Calculated properties

## NbWO5 (I4mm)
LDA results
DOS near E_F (about ±0.2 eV): 0.270 states/eV per atom

## Tl2Ba2CuO6 (I4/mmm)
r²SCAN results
DOS near E_F (about ±0.4 eV): 0.114 states/eV per atom